{"formula": "HfC", "sg": "Fm-3m", "case": "in tension along [111], other stresses relaxed", "xc": "r²SCAN", "remark": "past the first instability in r2SCAN", "shortest Hf–C bond length at peak stress among bonds present in the unstrained crystal [Å]": 2.56, "largest separation of initially neighbouring hafnium and carbon atoms at the highest stress reached [Å]": 2.56}